Simulation summary

According to ωB97M-V/C-PCM//B3LYP-D4, the wet-etch step in which HF in water breaks the Si-O bond of the SiO2 cluster model Si(OSiH3)2(OH)-OH (extra explicit waters: 3, etchant: 1 M, mechanism: associative) (remark: this method missed its lab check) has a Gibbs energy of the product complex relative to the separated reactants (25 °C) of 7.0 kJ/mol. At the r2SCAN+rVV10 level, rock salt ZnO with Mg on 33.3% of the cation sites (stress-free, one quasi-random Zn32Mg16O48 cell) shows a volume per cation site of 18.99 Å³. According to r2SCAN on HSE06 geometries, Si on Ga's site next to a vacancy of Zn in InGaZnO4 (P2/m) (Ga and Zn ordered in rows, charge 0, spin 1/2, about C1 symmetry, nucleus: O with 2 Ga at 1.87 to 2.18 Å and 2 Zn at 2.01 to 2.03 Å, 2.54 Å from the atom with the most spin) (remark: this charge is never the stable one) has a quadrupole coupling eQVzz/h of ¹⁷O of -2.77 MHz and a net spin on the atom (in its Voronoi cell) of 0.088 electrons. At the r2SCAN+rVV10 with PBEsol's Born charges and ε∞ level, a superlattice of alternating rutile TiO2 and HfO2 layers in the (100) orientation (2 and 2 cation planes in turn, stress-free, space group Pc, the ideal rutile cell's axes, single domain at 0 K and fixed strain) (remark: this method missed its lab check; the cell is polar, so this may be a frozen ferroelectric's response; undoped rutile TiO2 comes out much too soft) shows a permittivity between fields of ±1 MV/cm (normal to the layers) of 36.4, a polarization induced by 1 MV/cm (normal to the layers) of 3.13 μC/cm² and an energy density stored at 1 MV/cm (normal to the layers) of 1.57 J/cm³. At the r2SCAN+rVV10 level, the reaction SiH2Cl2(g) → SiH2Cl* + Cl* (dissociative adsorption) at the two atoms of the upper terrace's last dimer (bare Si and bare Si) on stepped silicon (001)-(2×1) surface, rebonded SB edge structure, all other surface sites capped by H (4.73 nm² surface cell) shows a length of the new Si-Si bond in the product of 2.33 Å and a length of the new Cl-Si bond in the product of 2.09 Å. According to r2SCAN on HSE06 geometries, gallium-site iron (Fe_Ga) in hexagonal gallium mononitride (charge 0, spin 5/2, about C3v symmetry, nucleus: Ga with 4 N at 1.94 to 1.95 Å, 3.18 Å from the atom with the most spin, mean of 3 alike) (remark: the isotropic part lacks core polarization; in a test radical the isotropic part was over 25% off the all-electron value) has an isotropic ⁶⁹Ga hyperfine coupling a of 7.35 MHz and an axial ⁶⁹Ga hyperfine coupling b (A∥ = a + 2b) of 1.03 MHz. At the r2SCAN + T-matrix and Boltzmann transport level, magnesium-site manganese (Mn_Mg) in rock salt magnesium monoxide (neutral defect with 5 unpaired electrons, concentration 1 × 10²⁰ cm⁻³) (remark: this method missed its lab check; leaves out scattering by the defect's spin or reorientation) shows a mean phonon-defect scattering rate from the force-constant change alone (2 THz) of 0.024 ns⁻¹, a mean phonon-defect scattering rate from the force-constant change alone (3 THz) of 0.13 ns⁻¹, a mean phonon-defect scattering rate from the force-constant change alone (4 THz) of 0.44 ns⁻¹, a mean phonon-defect scattering rate from the force-constant change alone (6 THz) of 2.3 ns⁻¹, a mean phonon-defect scattering rate from the force-constant change alone (8 THz) of 15 ns⁻¹ and a mean phonon-defect scattering rate from the force-constant change alone (12 THz) of 58 ns⁻¹. At the DFT-r2SCAN level, a Ga atom (bonded to 5 O; 3.89 Å from the defect) at interstitial H (charge -1; as H on metal; nearest metals Ga at 1.6 Å, Zn at 1.9 Å, Ga at 2.5 Å, Zn at 3.2 Å and Zn at 3.5 Å) in amorphous indium gallium zinc oxide with an atomic ratio of In:Ga:Zn = 1:3:6 (remark: such values missed their lab check; a learned potential made the glass; usually not the lowest form at this charge) shows a quadrupole coupling C_Q of ⁷¹Ga of -18.0 MHz and a field-gradient asymmetry η of 0.72. According to PBEsol on r2SCAN geometries, manganese at an interstitial site (Mn_i) in cubic hafnium(III) nitride (No. 225) (remark: not checked against measurements) has a solution energy (against bulk Mn) of 7.35 eV. At the r2SCAN+rVV10 level, GaN:Mg,Ti (16.7 and 16.7 cat%, respectively), layered hexagonal structure with the layers fixed flat (unstressed, disorder represented by a single Ga32Mg8Ti8N48 quasirandom cell) shows a mean Bader charge of Ga of 1.70 e, a mean Bader charge of Mg of 1.71 e, a mean Bader charge of Ti of 2.06 e and a mean Bader charge of N of -1.76 e. At the DFT-PBEsol level, the band of the antisymmetric C-H stretch of CH3 bonded to N (the 3rd highest in wavenumber of 3 such; 2 modes per cell) at the reacting site after the step O-H* + Mo(NtBu)2(NMe2)2 → O-Mo(NtBu)2(NMe2)* + HNMe2 on α-cristobalite SiO2(101) slab bearing 4.9 single silanols (≡Si-OH) per square nanometer of surface (cell area 1.6 nm²) (remark: the product may have lower forms) shows a mean length of the stretching bonds of 1.109 Å. According to HSE06 on r2SCAN geometries, an O atom (bonded to 2 In and 1 Zn at 1.91 to 2.12 Å) in amorphous indium gallium zinc oxide with an atomic ratio of In:Ga:Zn = 5:1:6 (undefected host, quenched structure no. 1) (remark: such values missed their lab check; a learned potential made the glass) has a quadrupole coupling C_Q of ¹⁷O of 2.24 MHz. According to ωB97M-V/SMD//B3LYP-D4, the aqueous cleavage of the Ge-Ge bond of GeH2(GeH3)-GeH3 (a cluster model of germanium) by HF with acetic acid (direct reaction with 1 M pre-associated etchant without forming an adduct, 3 extra explicit solvent waters) (remark: this method missed its lab check) has an electronic energy of the reactant complex relative to the separated reactants of -27.7 kJ/mol, an electronic energy of the transition state relative to the separated reactants (Ge-F forms, Ge-Ge breaks and 2 H transfers) of 112.4 kJ/mol and an electronic energy of the product complex relative to the separated reactants of -17.3 kJ/mol. At the DFT-HSE06 level, an interstitial N2 molecule in amorphous In-Ga oxide (In:Ga = 1:5) (at a site beside a void where it rests at charge 0 as an N2 molecule, with N bonded to no metal, and N bonded to no metal, Fermi level at the conduction band minimum, against N2 gas) (remark: a learned potential made the glass; not checked against measurements; without dispersion; one site in one model) shows a formation energy (charge 0) of 1.94 eV. At the DFT-r2SCAN level, an O atom (bonded to 2 In and 1 Ga; to 3 In and 1 Ga without the defect; 2.56 Å from the defect) at interstitial H (charge -1; as H on metal; nearest metals In at 1.8 Å, In at 1.9 Å, Ga at 3.1 Å, Ga at 3.3 Å and In at 3.3 Å) in amorphous In-Ga-Zn oxide (In:Ga:Zn = 10:1:1) (remark: such values missed their lab check; a learned potential made the glass; usually not the lowest form at this charge; includes a lasting rearrangement of the glass) shows a quadrupole coupling C_Q of ¹⁷O of 5.85 MHz and a field-gradient asymmetry η of 0.48. According to DFT-PBEsol, an isolated Mn adatom on NH-terminated TiN(111) (1 ML NH on the sites of the next N layer) (no reaction with the surface) (remark: the same calculation in r2SCAN+rVV10 missed its lab check; an idealized termination) has a binding energy against the free atom (positive if bound) of 2.91 eV. At the r2SCAN on r2SCAN+rVV10 geometries level, a surface Ir atom (bonded to 9 Ir, and to 2 C of the adsorbate; 0.2 Å above the adsorbate-free surface's top heavy atom; one of 2 alike) beside the adsorbed product of the step RuCp2 → Ru(C5H5)* + C5H5* on clean Ir(111) (adsorbed at a surface density of 0.98 × 10¹⁴ per cm²) (remark: the product may have lower forms) shows a Bader charge of Ir (ground state) of 0.06 e and a Bader charge of Ir (with the core hole, counting its charge) of -0.10 e. According to PBE0-D3(BJ), the gas-phase reaction Hf(NMe2)(OiPr)3 → Hf(NMe2)(OiPr)2 + OiPr has a Hf-O distance to the leaving ligand in the reactant of 1.929 Å, a total Wiberg-Mayer bond order to the leaving ligand of 0.96, a relaxed force constant of the bond that breaks of 341 N/m, a Bader charge on the leaving ligand in the reactant of -0.67 e and an electronic dissociation energy to unrelaxed fragments of 518 kJ/mol. According to PBEsol on r2SCAN+rVV10 geometries, Gd in place of Hf at the 180° domain wall on (100) in polar orthorhombic (Pca21) HfO2 (with the tetragonal pattern reversed and the polar layers in register, charge -1, defect at (0, 0, 0) of the non-polar parent's cell, one defect per 51 Å² of wall, wall moving with oxygen crossing the cation plane) (remark: not checked against measurements) has a barrier for the same area of wall without the defect of 0.103 eV. According to PBE0-D3(BJ)/SMD//B3LYP-D4 with 12 explicit outer waters, [TaCl(OH)4(H2O)](aq) + H⁺(aq) + Cl⁻(aq) = [TaCl2(OH)3(H2O)](aq) + H2O (remark: not checked against measurements, and ωB97M-V/SMD's mean absolute error on binding constants is 1.8 log units) has a log10 of the equilibrium constant at 25 °C of -4.5. According to ωB97X-D3(BJ), an intermediate complex in the ligand exchange VOCl3 + BH3 → VH(O)Cl2 + BH2Cl in the gas phase (singlet state, after bond formation but before bond cleavage) has a B-Cl distance (bond that the reaction forms) of 1.90 Å and a B-Cl Mayer bond order (bond that the reaction forms) of 0.77. At the detailed balance with unit sticking on rev-vdW-DF2 level, CH2CHCHO* on Cu(111) (remark: this method missed its lab check on binding energies) shows a log10 of the desorption rate constant in s⁻¹ (200 °C) of 9.6, a log10 of the desorption rate constant in s⁻¹ (300 °C) of 11.0 and a log10 of the desorption rate constant in s⁻¹ (400 °C) of 11.9. At the transition-state theory on optB88-vdW//r2SCAN+rVV10 level, the reaction [C6H5N]H* + MoO2Cl2 → [C6H5N]MoO2Cl* + HCl at a full inhibitor layer of aniline (bound by aniline + OH* → C6H6N* + H2O; 2.3 per nm²), less one molecule per cell, on hydroxylated m-ZrO2(-111) with 4.5 × 10¹⁴ bridging OH/cm² (lateral cell area 1.33 nm², under 10 Pa of gas) (remark: not checked against measurements; an upper limit; with estimated vibrations) shows a log10 of the reaction probability per collision (400 °C) of 0.0. According to PBEsol + Landauer transport, F at the (10-12)[1-210] symmetric tilt grain boundary in hcp Ru (substituting for Ru, 1.46 solute atoms per nm²) (remark: the same calculation in r2SCAN missed its lab check on pure metals' clean boundaries) has a specific resistance added to the clean boundary's of 0.063 fΩ m², a specific resistance of 0.606 fΩ m², a mean electron reflection probability of 51.2 % and a Landauer conductance per area of 0.8458 ×10¹⁵ S/m². At the r2SCAN+rVV10 level, P21/c ZrO2 with 12.5% of the cations replaced by Yb, charge-balanced by O vacancies at 3.12% site concentration (unstressed, disorder represented by a single Zr28Yb4O62 quasirandom cell) (remark: not checked against measurements) shows a Hill bulk modulus of 165 GPa and a Hill shear modulus of 87 GPa. At the r2SCAN+rVV10 level, B-doped wurtzite AlN (8.33% of cations replaced), dopants in full columns along [0001] (variable-cell relaxation to zero stress, Al44B4N48 supercell, single-domain state) (remark: not checked against measurements) shows an elastic constant C11 of 425 GPa, an elastic constant C12 of 145 GPa, an elastic constant C13 of 113 GPa, an elastic constant C33 of 393 GPa and an elastic constant C44 of 130 GPa. At the BEEF-vdW on rescaled rev-vdW-DF2 geometries level, O absorbed interstitially just under the Si-terminated (111) surface of TiSi2 (C54) (axes a < b < c, the most weakly bound atom of an adsorbed layer of 4.4 O atoms/nm² (3 per cell), with the others left on the surface, most stable site up to 2.15 Å deep) (remark: the same calculation in rev-vdW-DF2 missed its lab check on pure metals; the clean surface is partly reconstructed; metastable, as a structure with a displaced host atom lies lower) shows an energy relative to O on the surface of 1.37 eV. At the HSE06 on r2SCAN geometries level, an O atom (bonded to 4 In; 3.57 Å from the defect) at an O vacancy (charge +2; the missing O was bonded to 4 In; nearest metals In at 2.3 Å, In at 2.3 Å, In at 2.5 Å, In at 3.0 Å and In at 3.2 Å) in a-In-Ga-O (cation ratio In:Ga = 3:1) (remark: such values missed their lab check; a learned potential made the glass; includes a lasting rearrangement of the glass) shows a quadrupole coupling C_Q of ¹⁷O of -2.90 MHz. At the r2SCAN+rVV10 level, orthorhombic Pca2₁ HfO2 with Zr on 25% of cation sites, the dopants ordered in consecutive neighbouring cation planes perpendicular to the polar phase's b axis (fully relaxed Hf24Zr8O64 supercell) shows a mean Born effective charge of Zr of 5.29 e, a mean Born effective charge of Hf of 5.23 e and a mean Born effective charge of O of -2.62 e. At the ωB97M-V//ωB97X-D3(BJ) level, the gas-phase dissociation SiF3(OtBu)⁺ → SiF3 + OtBu⁺ (rearranged) (remark: not checked against measurements) shows a dissociation energy at 0 K of 1.24 eV. According to r2SCAN+rVV10, Zn_2/AlN(10-10) (clean surface) (energetically best mounded or standing shape) (remark: the heaped form may be barely stable, or a saddle) has a shortest Zn-Zn distance within the cluster of 2.54 Å, a shortest distance to a surface N atom of 2.07 Å, a net Bader charge on the cluster of -0.01 e, a net Hirshfeld spin moment on the cluster of 0.0 μB and an adhesion energy against the free cluster frozen in this shape (positive if bound) of 1.60 eV. According to DFT-PBEsol, perovskite-phase SrTiO3 (sp. gr. R3c, zero-stress lattice held fixed, one domain at 0 K, pseudocubic a, b, c from shortest to longest) (remark: the same calculation in r2SCAN+rVV10 missed its lab check; a very soft mode makes the permittivity uncertain along one axis; functionals disagree on whether it's polar; the soft mode is very sensitive to the pseudopotentials; the cell is polar, so this may be a frozen ferroelectric's response; its symmetry isn't settled; omits the quantum motion that keeps real SrTiO3 non-polar) has a mean static permittivity of 321, a static permittivity along a of 317, a static permittivity along b of 317 and a static permittivity along c of 329.